Computed values

HSE06 on r2SCAN geometries run on amorphous InGaZnO₄ cooled from the melt at 3 K/ps, In atom (bonded to 5 O at 2.06 to 2.26 Å), quenched structure 2, no defects (remark: such values missed their lab check, which had only other elements; a learned potential made the glass) finished: ¹¹⁵In quadrupolar coupling constant C_Q = -231 MHz
harmonic transition-state theory on r2SCAN+rVV10//rev-vdW-DF2 run on surface reaction Rh(acac)3(ads) → Rh(acac)2(ads) + acac(ads) on Rh(111) at an initial Si coverage of 10.2 nm⁻², 1.57 nm² cell, acac: acetylacetonate (remark: the same calculation in rev-vdW-DF2 missed its lab check on clean surfaces' barriers; the saddle is mainly another motion than the bond's breaking; the slab's lower magnetic state isn't used; may be too fast, as any rise to the separated fragments isn't counted) finished: lg(k_fwd/s⁻¹) at 200 °C = 8.3, lg(k_fwd/s⁻¹) at 300 °C = 9.2, lg(k_fwd/s⁻¹) at 400 °C = 9.8, log₁₀ of the surface reaction probability per collision from the gas phase at 300 °C = 0.0
r2SCAN + Boltzmann transport with a constant mean free path run on ZrGeTe (space group P4/nmm, tetragonal), relaxed using the r2SCAN functional (remark: this method missed its lab check; so anisotropic that a polycrystal's value can lie far from the mean) finished: Hall carrier density at 295 K from the absolute value of the average Hall coefficient = 0.491 ×10²² cm⁻³, μ_H/λ at 295 K (mean free path λ in nm) = 4.06 cm²/(V s)
r2SCAN-D4//ωB97X-D3(BJ) run on gaseous InH2(PH3), name: dihydrido(phosphine)indium (remark: not checked against measurements) finished: first vertical ionization energy = 6.77 eV, adiabatic ionisation energy = 5.94 eV, electron affinity (vertical) = 0.64 eV, EA_ad = 1.16 eV, vertical photodetachment energy of the anion = 1.62 eV
RPBE//r2SCAN+rVV10 run on OH/H₂O-terminated AlN(0001) (3:1 ratio, all topmost Al sites occupied), etch step *Al + *OH + HF(g) + HF(g) → *Al-F + HF(g) + H2O(g) (HF turning OH into H2O, with a second HF as the proton's relay), cell area 1.00 nm² (remark: not checked against measurements; a higher saddle may lie on the way; other bonds change too; the polar slab has an unscreened field; the saddle covers only a later part of the step; the surface is metastable, as it has a lower form) finished: activation barrier relative to the adsorbed reactants = 0.95 eV, transition-state energy relative to the separated reactants = 0.10 eV, max(E_later − E_earlier) over all pairs of states on the reaction pathway, desorption included = 0.95 eV
ωB97X-D3(BJ) run on gaseous HfCl4(SMe2), name: tetrachloro(dimethyl sulfide)hafnium finished: Hirshfeld charge on Hf = 0.55 e, least positive Hirshfeld partial charge among the chlorine atoms = -0.21 e, most positive Hirshfeld charge on a single Cl atom = -0.20 e, Hirshfeld charge on the dimethyl sulfide ligand = 0.24 e
PW6B95-D3(BJ)//ωB97X-D3(BJ) run on gas-phase abstraction Ir(MeCp)(cod) + CH3 → Ir(cyclo[C(CH2)CHCHCHCH])(cod) + CH4, cod: 1,5-cyclooctadiene (remark: the same calculation in ωB97M-V missed its lab check on activation energies) finished: doublet TS enthalpy relative to isolated reactants (T = 298 K) = 31.1 kJ mol⁻¹
PBE0-D3(BJ)//ωB97X-D3(BJ) run on gas-phase dissociative electron attachment e⁻ + WO2(NEtMe)2 → WO(NEtMe)2 + O⁻ (remark: not checked against measurements) finished: minimum energy thermochemically required for the reaction at 0 K = 5.78 eV
ωB97M-V//ωB97X-D3(BJ) run on gas-phase dissociative ionization e⁻ + tfac → CH3C(O)CHCO⁺ + CF3 + 2 e⁻, parent molecule: the neutral radical of the trifluoroacetylacetonato ligand (remark: not checked against measurements) finished: minimum energy thermochemically required for the reaction at 0 K = 10.70 eV
a collision-limit estimate on r2SCAN-D4//PBE0-D3(BJ) run on gas-phase reaction HfEtCl3 → HfEtCl2 + Cl (remark: not checked against measurements) finished: log₁₀ of the upper-bound high-pressure-limit rate coefficient in s⁻¹ at 200 °C = -40.7, log₁₀ of the upper-bound high-pressure-limit rate coefficient in s⁻¹ at 300 °C = -30.6, log₁₀ of the upper-bound high-pressure-limit rate coefficient in s⁻¹ at 400 °C = -23.5
r2SCAN+rVV10//rev-vdW-DF2 run on reaction Al(CH₃)₂ClF(a) → Al(CH₃)₂F(a) + Cl(a) on Al-terminated γ-TiAl(110) (remark: the same calculation in rev-vdW-DF2 missed its lab check; the slab's lower magnetic state isn't used) finished: energy barrier for the surface reaction from the adsorbed initial state = 0.52 eV
r2SCAN+rVV10 run on one Se atom on free-standing graphene with a six-atom hole (one ring), in its as-landed position finished: distance to the membrane center plane = 0.01 Å, q_Bader(Se) = 0.38 e, magnetic moment in the PAW sphere of Se = 0.00 μB, shortest guest–sheet Se–C distance = 1.92 Å, maximum atomic displacement Δr_max within the membrane = 0.12 Å, total spin moment M_s = 0.00 μB
ωB97X-D3(BJ) run on gaseous WSCl⁻, triplet, anion of: chlorosulfidotungsten (remark: a ground state's spin is unsure) finished: harmonic frequency ω_1 (of 4 modes, lowest first) = 41 1/cm, harmonic frequency ω_2 (of 4 modes, lowest first) = 42 1/cm, harmonic frequency ω_3 (of 4 modes, lowest first) = 326 1/cm, harmonic frequency ω_4 (of 4 modes, lowest first) = 532 1/cm
ωB97M-V//ωB97X-D3(BJ) run on the gas-phase abstraction Ru(CH3)Cp(CO)2 + H → Ru(CH2)Cp(CO)2 + H2 (remark: this method missed its lab check on activation energies) finished: doublet TS enthalpy relative to isolated reactants (T = 298 K) = 24.1 kJ mol⁻¹
DFT-r2SCAN run on rock salt GaN with Mg on 8.33% of the cation sites and O on 8.33% of the anion sites, stress-free, one quasi-random Ga44Mg4N44O4 cell (remark: the same calculation in HSE06 missed its lab check) finished: calculated band gap E_g (counting any defect levels) = 1.37 eV
a collision-limit estimate on CCSD(T)//PBE0-D3(BJ) run on gas-phase reaction InCl2(NEt2) → InCl(NEt2) + Cl (remark: not checked against measurements) finished: log₁₀ of the upper-bound high-pressure-limit rate coefficient in s⁻¹ at 200 °C = -21.8, log₁₀ of the upper-bound high-pressure-limit rate coefficient in s⁻¹ at 300 °C = -15.0, log₁₀ of the upper-bound high-pressure-limit rate coefficient in s⁻¹ at 400 °C = -10.2
ωB97M-V//ωB97X-D3(BJ) run on protonolysis reaction IrF₆(g) + HI(g) → IrF₅I(g) + HF(g) finished: Eckart tunneling correction factor for the highest transition state at 100 °C = 1, Eckart tunneling correction factor for the highest transition state at 200 °C = 1, Eckart tunneling correction factor for the highest transition state at 300 °C = 1, Eckart tunneling correction factor for the highest transition state at 400 °C = 1
RPBE on rescaled rev-vdW-DF2 geometries run on substitutional N at the Si site 5.4 Å below the Sc-terminated ScSi(010) surface, axes c < a < b, N relaxes off the site (remark: the same calculation in rev-vdW-DF2 missed its lab check on pure metals) finished: ΔE for host + NH₃(g) → host with N in place of one Si + 3/2 H₂(g) + Si(s) = 2.08 eV
PBE0-D3(BJ)/SMD//B3LYP-D4 with no outer waters run on aqueous complexation of [Ga(H₂O)₆]³⁺ with the dianion C₄H₄O₆²⁻ yielding [Ga(C₄H₄O₆)(H₂O)₄]⁺ plus 2 H₂O, ligand, in any protonation state: L-tartrate (remark: the same calculation in ωB97M-V/SMD missed its lab check; the method's mean absolute error on like measurements is 8.8 log units) finished: common logarithm of the equilibrium binding constant at 25 °C = 20.1
HSE06 on r2SCAN+rVV10 geometries run on Ge-doped, O-deficient polar orthorhombic Pca2_1 ZrO₂ with Ge on 3.12% of cation sites and uncompensated vacancies on 1.56% of O sites, stress-free, one SQS (Zr₃₁GeO₆₃), homogeneous switching, polar layers become spacers and spacers become polar (remark: not checked against measurements; the band's highest image may be no saddle) finished: ferroelectric switching barrier = 43.3 meV per formula unit
HSE06 + Boltzmann transport with a constant mean free path run on alpha-NbPd₃, relaxed using the r2SCAN functional (remark: not checked against measurements) finished: Δρ_⊥/ρ_0 (orbital, averaged over three axes, Bλ = 100 T·nm) = 0.31 %, Δρ_⊥/ρ_0 (orbital, averaged over three axes, Bλ = 1000 T·nm) = 18 %, longitudinal orbital MR (three-axis average, field × mean free path = 100 T nm) = 0.19 %, longitudinal orbital MR (three-axis average, field × mean free path = 1000 T nm) = 12 %
r2SCAN+rVV10 run on PH₃ adsorbed on hydroxylated α-Al₂O₃(0001) with 15.3 × 10¹⁴ bridging OH per cm², intact molecule, surface coverage 0.73 nm^-2 finished: shortest nonbonded P···O distance between adsorbate P and surface O = 2.90 Å, largest change in P-H bond length on adsorption = -0.005 Å
r2SCAN+rVV10 run on bare W(110) surface, reaction AlEt3 → AlEt2* + Et* (AlEt3 = triethylaluminium) at a full inhibitor layer of (dimethylamino)trimethylsilane (bound by SiMe3(NMe2) → SiC5H14N* + ½ H2; 2.0 per nm²), surface cell area 1.48 nm² (remark: not checked against measurements; the top may be a constrained point on the way into the layer) finished: transition-state energy relative to the separated reactants = -0.11 eV, ΔE_TS = E_TS(with inhibitor) − E_TS(without inhibitor), best site on each surface = 2.60 eV
DFT-r2SCAN run on a-InGaO (In:Ga = 1:2), Ga atom (neighbours O at 1.89, 1.91, 1.92, 1.95 and 1.96 Å; nearest metal Ga at 2.93 Å; 4.8 Å from the defect) at an O vacancy (charge +1; the missing O was bonded to 1 In and 3 Ga; nearest metals Ga at 1.8 Å, Ga at 1.8 Å, Ga at 2.3 Å, In at 2.8 Å and Ga at 3.1 Å) (remark: a learned potential made the glass; this form is never the stable one in HSE06) finished: N_s↑ − N_s↓ in the atom's PAW sphere = 0.002 electrons, p-projected spin density integrated over the atomic PAW sphere = 0.002 electrons, l = 2 spin population in the atom's PAW augmentation sphere = 0.001 electrons
r2SCAN on r2SCAN+rVV10 geometries run on clean NiSi(010) slab (Miller indices referred to the Pnma cell with b shortest), reacted H2Se (split into Se (on Ni and Si) and 2 × H (on Si)), surface coverage 0.89 nm⁻² (remark: the thin slab distorts; the surface is metastable, as it has a lower form; other products may be lower) finished: electron work function (EWF) with adsorbate = 4.87 eV
rev-vdW-DF2 run on loss of one H atom from adsorbed HCOOH to the Mo(110) surface, leaving COOH* and H*, at a chlorine precoverage of 8.9 atoms per nm², supercell area of 1.12 nm² (remark: the layer rearranges into a higher form than its reference, and a lower one may exist) finished: d(C–H) at the transition state for the bond being cleaved = 1.49 Å, ν‡ (magnitude of the imaginary frequency, fixed slab) = 629 1/cm, net Bader charge on the adsorbate in the activated complex = -0.85 e, ΔZPE‡ (forward) = -0.13 eV
scalar-relativistic MP2 run on neutral Ti atom interacting with a neutral Re atom in vacuum, lowest electronic state found, relative to the separated-atom limit (remark: not checked against measurements; lacks spin-orbit coupling, which matters here; less sure, as one determinant describes the pair poorly; far from CCSD(T), as second order isn't enough) finished: pair potential V(r) at r = 1.8 Å = -5.261 eV, pair potential V(r) at r = 2 Å = -4.281 eV
r2SCAN + spin-orbit coupling run on Sr₃Rh₈B₆ (space group Fmmm, orthorhombic), r2SCAN-optimized geometry with lattice parameters a < b < c finished: Sharvin conductance per unit area through the (111) plane = 0.337 ×10¹⁵ S/m²
optB86b-vdW on r2SCAN geometries run on MoP (space group P-6m2), Al migration by the vacancy mechanism, on P's site, paired with a vacancy of P (remark: not checked against measurements; activation energies built on it missed their lab check) finished: E_m in the (001) plane = 1.91 eV, upper bound on the migration barrier for three-dimensional diffusion = 4.67 eV, maximum saddle-point energy of the dopant-moving jumps, with the lowest dopant–vacancy pair as zero = 1.27 eV
ωB97M-V/SMD//B3LYP-D4 run on second intermediate in the aqueous cleavage of the Si-N bond of Si(NH2)2F-NH2 (a cluster model of silicon nitride) by HF with H3O⁺, 3 further explicit waters, etchant at 1 mol/L, its parts already together, associative path; at this point: adduct finished: WBI of the Si–N bond to the leaving group = 0.50, IAO atomic charge at the Si centre = 1.91 e, partial charge on the leaving nitrogen from intrinsic atomic orbital analysis = -0.78 e
RPBE//rev-vdW-DF2 run on decomposition of surface-bound C₂H₂ to 2 surface-bound CH fragments on the Co(0001) facet (remark: not checked against measurements) finished: reaction energy at infinite separation of the adsorbed species = 0.56 eV
ωB97M-V//ωB97X-D3(BJ) run on electron-impact dissociative attachment of HfCl₃(OH) gas forming HfCl₂(OH) and Cl⁻ (remark: not checked against measurements) finished: minimum energy thermochemically required for the reaction at 0 K = 1.70 eV